Computed values

GaOCl (Pca21) by r2SCAN+D4 → crystallographic density Dx 3.40 g cm⁻³, formation energy ΔEcp relative to the most competing phases 1 meV atom⁻¹
Na3BS3 (C2/c, no. 15) by DFT-r2SCAN → crystallographic density Dx 2.04 g cm⁻³, formation energy ΔEcp relative to the most competing phases -64 meV atom⁻¹, cohesive energy 3.74 eV/atom